r²SCAN+rVV10 predicts that C12H6N18ORb2 (space group C2/c) has a G-modulus of 7.0 GPa, a modulus of elasticity of 18.7 GPa, a negative ratio of transverse to axial strain of 0.35, a volumetric mass density of 1.97 g cm⁻³, a bulk modulus B of 18.0 GPa and an elastic anisotropy (universal index) of 3.6. DFT (r2SCAN) predicts that MgZr2Pd2 (space group P4/mbm, No. 127) has a R(450 nm) of 55 %, a R(550 nm) of 55 %, a R(633 nm) of 54 % and a R(650 nm) of 54 %. DFT (r2SCAN) gives Ti5Ir4Ga (space group P4/mmm, No. 123) a net magnetization of 0.0 Bohr magnetons per atom. r²SCAN+rVV10 gives TlLaI (space group R-3m, No. 166) a Tl–Tl nearest-neighbor distance of 2.94 Å, a nearest-neighbour Tl–La distance of 3.18 Å and a nearest-neighbour La–I distance of 3.33 Å. r²SCAN+rVV10 gives RbUSe2F (space group P2_1/m, No. 11) a nearest-neighbour U–F distance of 2.10 Å, a nearest-neighbour Rb–F distance of 2.75 Å and a nearest-neighbour U–Se distance of 2.80 Å. DFT (r2SCAN) gives Yb2Pt (space group Pnma) a density of states at the Fermi level of 0.68 per eV per atom. DFT (r2SCAN) predicts that TiCo3Ga2 (space group P-3m1, No. 164) has a logarithmic derivative of the magnetic moment with respect to volume of 2.17 and a bulk modulus B of 175 GPa. r²SCAN+rVV10 predicts that Cs3Ag2NpBr9 (space group P-3m1, No. 164) has an electron band mass of 7.00 m₀. DFT (r2SCAN) predicts that Ba2Ag4Zn3Ga (space group P-4m2, No. 115) has a 4s-projected electron count per Ga site in the occupied bands of 1.6, a gallium 4s band centre (filled states only, Fermi level at zero) of -5.95 eV, a 4p-projected electron count per Ga site in the occupied bands of 2.9 and a gallium 4p band centre (filled states only, Fermi level at zero) of -2.17 eV. DFT (r2SCAN) gives Li3LuS3 (space group R-3) a 5d-projected electron count per Lu site in the occupied bands of 1.9, a 4f-projected electron count per Lu site in the occupied bands of 14, a centroid of the occupied Lu 4f PDOS (E_VBM = 0) of -3.62 eV, a 3p-projected electron count per S site in the occupied bands of 5.1 and a centroid of the occupied S 3p PDOS (E_VBM = 0) of -1.69 eV. DFT (r2SCAN) predicts that Cr3Ni12Al (space group P4/mmm) (remark: metallic, and in good metals electrons carry most of the heat) has a K/G of 2.00, a v_l of 6.23 km/s, a v_t of 3.41 km/s, a mean sound velocity v_m of 3.80 km/s, a θ_D of 510 K and a κ_L,min of 1.5 W/m·K. DFT (r2SCAN) gives Pt3AgAu2 (space group P-3m1, No. 164) an imaginary part of the interband dielectric function at 0.5 eV of 50, an imaginary part of the interband dielectric function at 0.75 eV of 45, an imaginary part of the interband dielectric function at 1 eV of 32, an imaginary part of the interband dielectric function at 1.25 eV of 25, an imaginary part of the interband dielectric function at 1.5 eV of 21 and an imaginary part of the interband dielectric function at 2 eV of 17. DFT (r2SCAN) predicts that Sc2NiAs (space group Amm2, No. 38) has a partial DOS of Sc 3d states at E_F per eV and Sc atom of 0.58, a partial DOS of Ni 3d states at E_F per eV and Ni atom of 0.27, a partial DOS of As 4s states at E_F per eV and As atom of 0.005 and a partial DOS of As 4p states at E_F per eV and As atom of 0.055. DFT (r2SCAN) gives Ca2Mg6Ge3 (space group P-62m, No. 189) (remark: metallic, and in good metals electrons carry most of the heat) a K/G of 1.80, a v_l of 5.26 km/s, a v_t of 2.97 km/s, a mean sound velocity v_m of 3.31 km/s, a θ_D of 343 K and a κ_L,min of 0.76 W/m·K. DFT (r2SCAN) predicts that Ag2CuF4 (space group Cmmm, No. 65) has a linear pressure coefficient of E_g of -2.0 meV/GPa, a calculated volumetric deformation potential of the energy gap of 0.10 eV, a calculated V(∂E_g^dir/∂V) of 0.10 eV, a logarithmic derivative of the magnetic moment with respect to volume of 0.04 and a bulk modulus B of 52.0 GPa. DFT (r2SCAN) gives Sc6As2P3Te (space group C2/m) a calculated energy band gap of 0.0 eV. r²SCAN+rVV10 predicts that C13H7Cl3O3 (space group P-1, No. 2) has a linear pressure coefficient of E_g of -177 meV/GPa, a calculated volumetric deformation potential of the energy gap of 2.18 eV, a calculated V(∂E_g^dir/∂V) of 2.18 eV and a bulk modulus B of 12.3 GPa. DFT (r2SCAN) predicts that V5MnRu4 (space group P4/mmm, No. 123) has a saturation magnetic polarisation J_s of 0.23 T and a spin polarization at the Fermi level of 58 %. r²SCAN+U shifted to the HSE06 gap gives Rb2TlFeO4 (space group I-4, No. 82) a calculated energy difference ΔE (absorption onset minus band gap) of 0.09 eV, a lowest photon energy with direct absorption coefficient α_dir ≥ 10 μm⁻¹ of 3.12 eV, a direct-transition absorption coefficient α(589 nm) of 0.00 per μm and an ideal solar cell efficiency for a 0.5 μm thick absorber with direct absorption only of 7.9 %. DFT (r2SCAN) predicts that V6Ga2C (space group I4/mmm) has a maximum ρλ over the transport axes of 35.2 ×10⁻¹⁶ Ω m². DFT (r2SCAN) predicts that NiAu2Zn2 (space group C2/m, No. 12) has an imaginary part of the interband dielectric function at 0.5 eV of 36, an imaginary part of the interband dielectric function at 0.75 eV of 23, an imaginary part of the interband dielectric function at 1 eV of 18, an imaginary part of the interband dielectric function at 1.25 eV of 18, an imaginary part of the interband dielectric function at 1.5 eV of 20 and an imaginary part of the interband dielectric function at 2 eV of 20. DFT (r2SCAN) predicts that Sc14MgZr (space group Amm2, No. 38) has a magnitude of e²qQ/h at the Zr site of 10.1 MHz and a highest zero-field quadrupole resonance frequency of the Zr nuclei of 2.77 MHz. DFT (r2SCAN) predicts that Zr2Al (space group Cmcm) has an electric field gradient V_zz at Al of -1.50 ×10²¹ V/m², an EFG asymmetry parameter η at the Al site of 0.50, a magnitude of e²qQ/h at the Al site of 5.31 MHz and a highest zero-field quadrupole resonance frequency of the Al nuclei of 1.52 MHz. r²SCAN+rVV10 predicts that Rb2LiSbCl6 (space group Fm-3m, No. 225) has a 4p-projected electron count per Rb site in the occupied bands of 6.0, a centroid of the occupied Rb 4p PDOS (E_VBM = 0) of -9.91 eV, a 5s-projected electron count per Sb site in the occupied bands of 2.0, a centroid of the occupied Sb 5s PDOS (E_VBM = 0) of -7.11 eV, a 5p-projected electron count per Sb site in the occupied bands of 1.9 and a 3p-projected electron count per Cl site in the occupied bands of 5.6. r²SCAN+rVV10 predicts that Yb(H2PO2)3 (space group C2/m) has a volumetric mass density of 3.15 g cm⁻³. DFT (r2SCAN) predicts that Zr2AuGa3 (space group Cm, No. 8) has a lightness (L*) of 76, an a* (CIELAB colour) of -1, a CIE 1976 b* coordinate of 0.00 and a C*_ab of 1. r²SCAN+SOC gives MnSnO3 (space group Pnma) a MCA constant of 0.16 MJ/m³ and a magnetic anisotropy energy (MAE) of 0.059 meV per magnetic atom. DFT (r2SCAN) predicts that Zr2Ti3Ni2 (space group C2/m, No. 12) has a single-crystal elastic constant C11 of 214 GPa, a single-crystal elastic constant C12 of 114 GPa, a single-crystal elastic constant C13 of 87.7 GPa, a single-crystal elastic constant C22 of 150 GPa, a single-crystal elastic constant C23 of 115 GPa and a single-crystal elastic constant C33 of 183 GPa. hybrid DFT (HSE06) predicts that Er3Si3O10F (space group P2_1/c, No. 14) (remark: 4f levels left out) has a calculated E_g^dir of 7.05 eV. DFT (r2SCAN) predicts that TiTaCo2 (space group Fm-3m, No. 225) has an unsigned on-site spin magnetic moment (Co, w/ SOC) of 1.50 μB and a total m_s (with SOC) of 2.87 μB per formula unit. DFT (r2SCAN) gives Ba4AgGe3 (space group Pmm2) a nearest-neighbour Ag–Ge distance of 2.66 Å, a Ge–Ge nearest-neighbor distance of 2.74 Å, a nearest-neighbour Ba–Ag distance of 3.42 Å and a nearest-neighbour Ba–Ge distance of 3.43 Å. r²SCAN+SOC gives CsTl2BrF2 (space group P2_1/m, No. 11) a spin-splitting energy ΔE (VB) of 0.00 meV, a valence-band spin-splitting constant of 0.00 eV Å, a magnitude of the conduction-band spin splitting of 0.00 meV and a coefficient α of the linear-in-k spin splitting in the conduction band of 0.00 eV Å.